formula & space group & observed & functional & result \\
\hline
Gd2O2(CO3) & Cmcm & - & r2SCAN & largest spin magnetic moment in an atom-centered sphere 6.87 μB; energy by which the best altermagnetic configuration is favored over the best non-altermagnetic one -2.8 meV per magnetic atom \\
MnPt5Zn4 & P4/mmm & - & r2SCAN & largest spin magnetic moment in an atom-centered sphere 4.04 μB \\
V12GaAl3 & Pmmm & - & r2SCAN & largest spin magnetic moment in an atom-centered sphere 1.12 μB \\
monoclinic Na2Cr2TiS6 & C2/m, monoclinic & - & r2SCAN & largest spin magnetic moment in an atom-centered sphere 2.72 μB \\
tetragonal FeSn4 & P4/mmm, tetragonal & - & r2SCAN & largest spin magnetic moment in an atom-centered sphere 2.73 μB \\
orthorhombic Y2FeNiSi4 & Amm2, orthorhombic & - & r2SCAN & largest spin magnetic moment in an atom-centered sphere 1.47 μB \\
tetragonal CuMgO2 & I4_1/amd, tetragonal & - & r²SCAN+U & largest spin magnetic moment in an atom-centered sphere 0.69 μB; avg. spin splitting (VBM − 1 eV to VBM) 0.057 eV; average spin splitting in the lowest 1 eV of unoccupied states 0.036 eV; energy by which the best altermagnetic configuration is favored over the best non-altermagnetic one 2.4 meV per magnetic atom \\
tetragonal CaY3Co8P8 & P4/mmm, tetragonal & - & r2SCAN & largest spin magnetic moment in an atom-centered sphere 0.87 μB; energy by which the best altermagnetic configuration is favored over the best non-altermagnetic one -153 meV per magnetic atom \\
KCuF3 & P4/mbm & ordered moment 0.48 μB (polytype d, for Cu) & r²SCAN+U & largest spin magnetic moment in an atom-centered sphere 0.79 μB; energy by which the best altermagnetic configuration is favored over the best non-altermagnetic one -28 meV per magnetic atom \\
Y8C3Te2 & P-1 & - & r2SCAN & largest spin magnetic moment in an atom-centered sphere 0.12 μB \\
monoclinic NiAu2GeO4 & P2/m, monoclinic & - & r²SCAN+U & largest spin magnetic moment in an atom-centered sphere 1.68 μB \\
FeZr2S4 & Cm & - & r2SCAN & largest spin magnetic moment in an atom-centered sphere 2.55 μB \\
hexagonal Mn3FeN3 & P6_3/mmc, hexagonal & - & r2SCAN & largest spin magnetic moment in an atom-centered sphere 3.16 μB \\
Y3FePd12 & P4/mmm & - & r2SCAN & largest spin magnetic moment in an atom-centered sphere 3.62 μB \\
Sr6NbO8 & Fm-3m & - & r2SCAN & largest spin magnetic moment in an atom-centered sphere 0.42 μB \\
orthorhombic BaGd2NiO5 & Immm, orthorhombic & - & r²SCAN+U & largest spin magnetic moment in an atom-centered sphere 6.86 μB \\